Calculated properties

Within optB88-vdW, intermetallic AgIn (No. 12) is found to have a density of states within about 0.2 eV of the Fermi level of 0.318 states/eV per atom and a mean Fermi velocity of 12.29 10⁵ m/s. Bi_{Ge} (site 2 of 4) in ordered Sn₀.₁₂₅Si₀.₃₇₅Ge₀.₅ (No. 156) (sublattice concentration 1/16) was studied in LDA, where its substitution energy equals 1.2 eV. Neutral Hᵢ in tin (No. 225) (27-atom cell, chemical potentials of the pure elements) was studied in SevenNet-l3i5 (machine-learned potential), where its defect formation energy equals 0.7 eV. The (110) face of fcc copper (3.8 Å thick) was studied in PBE, where its work function equals 4.4 eV. Experimentally, it has a work function of 4.5 eV (single crystal, (110) face, angle-resolved photoemission). CsNa4Ba (P-6m2) was studied in PBE, where its density of states within about 0.4 eV of the Fermi level equals 0.760 states/eV per atom. The (101) surface of Ni2B (I4/mcm) (8.0 Å film) was studied in PBEsol, where its mean distance to the nearest neighbour equals 2.035 Å, its distance between the film's outermost nuclei equals 6.745 Å and its shortest distance between two atoms equals 1.991 Å. Cl_{O} (site 1 of 2) in barium zirconate (No. 123) (doped with 16.7% chlorine and biaxially strained by +1.5% in the (001) plane) was studied in r2SCAN, where its computed widest gap near the Fermi level equals 3.442 eV and its computed gap between filled and empty levels equals 0.000 eV. When undoped BaZrO3 (cubic perovskite, Pm-3m) is measured, the band gap is 5.3 eV. In_{Mo} in ordered W₀.₅Mo₀.₅C (No. 164) (11.1% In substitution) was studied in optB88-vdW, where its density of states within about 0.4 eV of the Fermi level equals 0.332 states/eV per atom. P_{Se} (next to 1 Cd and 3 Mg) in ordered Mg₀.₅Cd₀.₅Se (No. 156) (12.5% P substitution) was studied in PBEsol (remark: doubtful: the moment doesn't fit the electron count, so bands are partly filled on this k-mesh), where its net spin moment of the cell equals 0.747 μB and its largest spin moment on one atom equals 0.358 μB. Within HSE06@PBE, the (101̄0) face of gallium aluminum nitride Ga₅AlN₆ (No. 157) (4.8 Å thick) is found to have an ionization potential of 6.4 eV. rubidium arsenide (No. 194) was studied in PBE (remark: doubtful), where its density of states within about 0.4 eV of the Fermi level equals 0.147 states/eV per atom. B_{Si} (site 3 of 5) in SnSi₅Ge₆ (No. 156) (sublattice concentration 1/15) was studied in PBE, where its substitution energy equals 0.7 eV. Neutral Oᵢ in ordered YTa₀.₅Nb₀.₅O₄ (No. 5) (24-atom cell, chemical potentials of the pure elements) was studied in TPSS (remark: doubtful: it includes the strain energy of another functional's geometry), where its defect formation energy equals 1.5 eV. the niobium molybdenum nitride Nb₂MoN₃ (No. 187) was studied in LDA (remark: doubtful), where its density of states within about 0.4 eV of the Fermi level equals 0.311 states/eV per atom. Within r2SCAN, the (100) surface of WMo (Cmmm) (11.1 Å film) is found to have a work function of 3.9 eV. B_{C} (site 2 of 2) in Hf₄C₃N (No. 166) (sublattice concentration 1/12) was studied in optB88-vdW, where its density of states within about 0.4 eV of the Fermi level equals 0.150 states/eV per atom.